First-principles data

Q: What does r2SCAN+rVV10 give for a neutral vacant Cl site in cubic perovskite rubidium magnesium chloride (40-atom host supercell)?
A: The net spin moment of the cell is 1 μB and the largest spin moment on one atom is 0.061 μB.